DFT results

At the PBEsol on HSE06 geometries level, the Si_Hf–Al_Hf complex in hafnia (space group Pca21, orthorhombic) (charge 0, spin 1/2, about C1 symmetry, nucleus: O with 1 Si at 1.67 Å and 2 Hf at 2.22 to 2.33 Å, 2.67 Å from the atom with the most spin) (remark: a lower, rearranged state exists; the electron may be partly the host's own) shows an isotropic part of the ¹⁷O hyperfine tensor of -1.56 MHz, a uniaxial hyperfine constant b of the oxygen-17 nucleus (A∥ = a + 2b) of -3.53 MHz and a spin-up minus spin-down electron count in the atom's Voronoi cell of 0.020 electrons. At the HSE06 hybrid DFT level, the P_Si–Hf_Si complex in quartz (silicon dioxide) (space group P3221, trigonal) (charge 0, spin 1/2, about C1 symmetry, nucleus: O with 1 P at 1.60 Å and 1 Si at 1.64 Å, 1.6 Å from the atom with the most spin) (remark: this charge is never the stable one) shows an isotropic part of the ¹⁷O hyperfine tensor of -43.2 MHz, a uniaxial hyperfine constant b of the oxygen-17 nucleus (A∥ = a + 2b) of -5.63 MHz, a CQ(¹⁷O) of -7.44 MHz, an EFG asymmetry (Vxx − Vyy)/Vzz of 0.13, a spin-up minus spin-down electron count in the atom's Voronoi cell of 0.036 electrons and a Ns↑ − Ns↓ in the atom's PAW sphere of 0.005 electrons. According to HSE06 hybrid DFT, the Li_i–Be_Ga complex in β-gallium(III) oxide (charge +1, spin 1/2, on the Ga site with 4 O at a mean 1.84 Å, about Cs symmetry, nucleus: O with 1 Li at 1.97 Å and 2 Ga at 2.07 to 2.08 Å, with the most spin) has an isotropic part of the ¹⁷O hyperfine tensor of -46.8 MHz, a uniaxial hyperfine constant b of the oxygen-17 nucleus (A∥ = a + 2b) of -127 MHz, a CQ(¹⁷O) of -15.0 MHz, an EFG asymmetry (Vxx − Vyy)/Vzz of 0.03, a spin-up minus spin-down electron count in the atom's Voronoi cell of 0.850 electrons and a Ns↑ − Ns↓ in the atom's PAW sphere of 0.012 electrons. At the PBEsol on HSE06 geometries level, Te_O in monoclinic zirconium dioxide (space group P21/c, monoclinic) (charge -1, spin 1/2, on the O site with 3 Zr at a mean 2.09 Å, about C1 symmetry, nucleus: O with 4 Zr at 2.11 to 2.28 Å, 2.11 Å from the atom with the most spin) shows an isotropic part of the ¹⁷O hyperfine tensor of 2.55 MHz, a uniaxial hyperfine constant b of the oxygen-17 nucleus (A∥ = a + 2b) of -5.57 MHz, a CQ(¹⁷O) of -0.47 MHz and a spin-up minus spin-down electron count in the atom's Voronoi cell of 0.064 electrons. According to DD-PBE0 on HSE06 geometries, Ir_Al in corundum (aluminum oxide) (charge +2, spin 1, about C1 symmetry, nucleus: O with 3 Al at 1.88 to 2.04 Å and 1 Ir at 1.93 Å, 1.93 Å from the atom with the most spin) has an isotropic part of the ¹⁷O hyperfine tensor of -6.75 MHz, a uniaxial hyperfine constant b of the oxygen-17 nucleus (A∥ = a + 2b) of -10.9 MHz, a CQ(¹⁷O) of -5.18 MHz and a spin-up minus spin-down electron count in the atom's Voronoi cell of 0.118 electrons. At the HSE06 hybrid DFT level, Si on Y's site in cubic Y2O3 (space group Ia-3) (charge +2, spin 1/2, on the Y site with 6 O at a mean 2.28 Å, about C1 symmetry, nucleus: O with 3 Y at 2.23 to 2.34 Å, with the most spin) shows an isotropic part of the ¹⁷O hyperfine tensor of -43.4 MHz, a uniaxial hyperfine constant b of the oxygen-17 nucleus (A∥ = a + 2b) of -123 MHz, a CQ(¹⁷O) of -14.5 MHz, an EFG asymmetry (Vxx − Vyy)/Vzz of 0.07, a spin-up minus spin-down electron count in the atom's Voronoi cell of 0.828 electrons and a Ns↑ − Ns↓ in the atom's PAW sphere of 0.011 electrons. At the DD-PBE0 on HSE06 geometries level, the Ti_Mg–B_Mg complex in magnesia (charge 0, spin 3/2, about C1 symmetry, nucleus: O with 4 Mg at 1.97 to 2.08 Å and 1 Ti at 2.08 Å, 2.08 Å from the atom with the most spin) (remark: a state with opposed spins is lower; the ground state is unsure) shows an isotropic part of the ¹⁷O hyperfine tensor of -12.3 MHz, a uniaxial hyperfine constant b of the oxygen-17 nucleus (A∥ = a + 2b) of -2.70 MHz, a CQ(¹⁷O) of 2.16 MHz and a spin-up minus spin-down electron count in the atom's Voronoi cell of 0.069 electrons. At the PBEsol on HSE06 geometries level, the V_O–Si_Hf complex in hafnon (hafnium orthosilicate) (charge -1, spin 1/2, about C1 symmetry, nucleus: O with 1 Si at 1.61 Å and 1 Hf at 2.16 Å, 2.38 Å from the atom with the most spin) shows an isotropic part of the ¹⁷O hyperfine tensor of -85.5 MHz, a uniaxial hyperfine constant b of the oxygen-17 nucleus (A∥ = a + 2b) of -8.19 MHz, a CQ(¹⁷O) of 2.66 MHz and a spin-up minus spin-down electron count in the atom's Voronoi cell of 0.069 electrons. According to HSE06 hybrid DFT, the W_Hf–La_Zr complex in HZO (space group Pc, monoclinic) (polar orthorhombic phase, Hf and Zr in alternate (001) planes, charge -2, spin 3/2, about C1 symmetry, nucleus: O with 1 Hf at 2.03 Å and 2 Zr at 2.04 to 2.15 Å, 2.85 Å from the atom with the most spin) has an isotropic part of the ¹⁷O hyperfine tensor of -9.97 MHz, a uniaxial hyperfine constant b of the oxygen-17 nucleus (A∥ = a + 2b) of -0.99 MHz, a spin-up minus spin-down electron count in the atom's Voronoi cell of 0.040 electrons, a Ns↑ − Ns↓ in the atom's PAW sphere of 0.003 electrons and a l = 1 component of the spin population in the atom's PAW sphere of 0.011 electrons.